Computed values

GaAlSTe2 (Cc, No. 9) | r²SCAN | ρ 4.338 g/cc | mean nearest-neighbor separation 2.390 angstrom | length of lattice vector a 6.997 angstrom | lattice parameter b 12.33 angstrom | c 7.182 angstrom | lattice parameter β (conventional cell) 108.4 °